{"formula": "hexagonal vanadium diboride", "xc": "r²SCAN+SOC", "electronic density of states near the Fermi level (within about 0.2 eV) [states/eV per atom]": 0.379}
{"formula": "Hf-Fe-Cu compound Hf4FeCu3", "sg": "Pmmm, #47", "case": "under biaxial strain of +2.4% in the (001) plane, other dimensions fixed", "xc": "GGA-PBEsol", "electronic density of states near the Fermi level (within about 0.2 eV) [states/eV per atom]": 1.045, "strain energy E_s [meV per atom]": 18.02, "half-trace of the in-plane stress tensor (compression negative) [GPa]": 7.247}
{"formula": "Zr-Mo compound Zr8Mo", "sg": "I4/mmm, #139", "xc": "r²SCAN", "electronic density of states near the Fermi level (within about 0.2 eV) [states/eV per atom]": 1.522}
{"formula": "ScHf2VC4", "sg": "P2/m", "case": "-4.5% biaxial strain in the (010) plane, other dimensions held", "xc": "r²SCAN", "electronic density of states near the Fermi level (within about 0.2 eV) [states/eV per atom]": 0.163, "half-trace of the in-plane stress tensor (compression negative) [GPa]": -33.23}
{"formula": "Zn-Sc-Pd compound Zn2ScPd3", "sg": "P4/mmm, #123", "xc": "r²SCAN", "electronic density of states near the Fermi level (within about 0.2 eV) [states/eV per atom]": 0.306}
{"formula": "scandium cobalt aluminum germanide (Sc2CoAlGe)", "sg": "C2/m, #12", "xc": "r²SCAN+rVV10", "electronic density of states near the Fermi level (within about 0.2 eV) [states/eV per atom]": 0.615}
{"formula": "CaLaAuZn", "sg": "F-43m", "xc": "GGA-PBEsol", "electronic density of states near the Fermi level (within about 0.2 eV) [states/eV per atom]": 0.684, "average band velocity magnitude at E_F [10⁵ m/s]": 4.206, "arithmetic mean of the Voigt and Reuss shear moduli [GPa]": 25.13, "E_VRH [GPa]": 65.99, "C11 [GPa]": 86.18, "C12 [GPa]": 45.19}
{"formula": "titanium yttrium nitride (Ti6Y2N)", "sg": "P-3m1, #164", "case": "using the Ti6In2N cell parameters", "xc": "GGA-PBEsol", "remark": "doubtful: the average over energy may be far from the value at the Fermi level itself, and can even change the other way", "electronic density of states near the Fermi level (within about 0.2 eV) [states/eV per atom]": 1.067}
{"formula": "hafnium zirconium tin germanide (Hf5ZrSn2Ge)", "sg": "Amm2, #38", "case": "+2.4% uniaxial strain parallel to [010]", "xc": "OFR2", "electronic density of states near the Fermi level (within about 0.2 eV) [states/eV per atom]": 0.352}
{"formula": "Sr-Pd-Au-In compound Sr2PdAuIn4", "sg": "Amm2, #38", "xc": "vdW-DF-cx", "electronic density of states near the Fermi level (within about 0.2 eV) [states/eV per atom]": 0.429}
{"formula": "Ti-V-Rh compound Ti2V3Rh", "sg": "R-3m, #166", "xc": "OFR2", "electronic density of states near the Fermi level (within about 0.2 eV) [states/eV per atom]": 0.586}
{"formula": "Ti4O5", "sg": "I4/m", "case": "+2% biaxial strain in the (001) plane, other dimensions held", "xc": "HSE12s", "electronic density of states near the Fermi level (within about 0.2 eV) [states/eV per atom]": 0.209, "strain energy E_s [meV per atom]": 12.97, "half-trace of the in-plane stress tensor (compression negative) [GPa]": 10.16}
{"formula": "Co-Cu-In compound Co4CuIn3", "sg": "P4/mmm, #123", "xc": "DFT-LDA", "electronic density of states near the Fermi level (within about 0.2 eV) [states/eV per atom]": 1.133, "spin polarisation in the vicinity of the Fermi level [%]": -49.05, "maximum spin magnetic moment on a single atom [μ_B]": 0.960}
{"formula": "MgHf3N", "sg": "Pm-3m", "xc": "HSE", "electronic density of states near the Fermi level (within about 0.2 eV) [states/eV per atom]": 0.429}
{"formula": "Co-Cu-Al compound Co2Cu2Al3", "sg": "I4mm, #107", "xc": "r²SCAN+rVV10", "electronic density of states near the Fermi level (within about 0.2 eV) [states/eV per atom]": 0.424, "spin polarisation in the vicinity of the Fermi level [%]": -17.91, "maximum spin magnetic moment on a single atom [μ_B]": 0.882}
{"formula": "platinum ditelluride", "sg": "P-3m1, #164", "case": "(0001) in-plane biaxial strain of +1%", "xc": "HSE12s", "electronic density of states near the Fermi level (within about 0.2 eV) [states/eV per atom]": 0.321}
{"formula": "Mg-Y-In compound Mg2Y3In", "sg": "Cmmm, #65", "xc": "GGA-PBEsol", "electronic density of states near the Fermi level (within about 0.2 eV) [states/eV per atom]": 0.927}
{"formula": "W2RuCo", "sg": "P4/mmm", "xc": "GGA-PBEsol", "electronic density of states near the Fermi level (within about 0.2 eV) [states/eV per atom]": 0.823, "average band velocity magnitude at E_F [10⁵ m/s]": 4.977, "arithmetic mean of the Voigt and Reuss shear moduli [GPa]": 137.8, "E_VRH [GPa]": 361.3, "C11 [GPa]": 418.9, "C12 [GPa]": 302.0}
{"formula": "vanadium nickel germanide (VNi2Ge)", "sg": "I4/mmm, #139", "xc": "r²SCAN", "electronic density of states near the Fermi level (within about 0.2 eV) [states/eV per atom]": 1.065, "average band velocity magnitude at E_F [10⁵ m/s]": 1.837, "spin polarisation in the vicinity of the Fermi level [%]": 19.37, "maximum spin magnetic moment on a single atom [μ_B]": 1.031}
{"formula": "Ir-Ni compound Ir3Ni", "sg": "R-3m, #166", "xc": "GGA-PBEsol", "electronic density of states near the Fermi level (within about 0.2 eV) [states/eV per atom]": 1.281, "average band velocity magnitude at E_F [10⁵ m/s]": 4.054, "spin polarisation in the vicinity of the Fermi level [%]": -3.84, "maximum spin magnetic moment on a single atom [μ_B]": 0.087}
{"formula": "copper bismuth sulfide (CuBiS)", "sg": "P1, #1", "xc": "optB88-vdW", "electronic density of states near the Fermi level (within about 0.2 eV) [states/eV per atom]": 0.174}
{"formula": "Nb8Cu", "sg": "I4/mmm", "xc": "DFT-LDA", "electronic density of states near the Fermi level (within about 0.2 eV) [states/eV per atom]": 1.044}
{"formula": "chromium copper zinc nitride (CrCu2ZnN)", "sg": "P4/mmm, #123", "xc": "AM05", "electronic density of states near the Fermi level (within about 0.2 eV) [states/eV per atom]": 0.515, "spin polarisation in the vicinity of the Fermi level [%]": 25.22, "maximum spin magnetic moment on a single atom [μ_B]": 1.337}
{"formula": "Ni3Sn-type Ti3In", "case": "(0001) in-plane biaxial strain of +1%", "xc": "WC", "electronic density of states near the Fermi level (within about 0.2 eV) [states/eV per atom]": 1.021}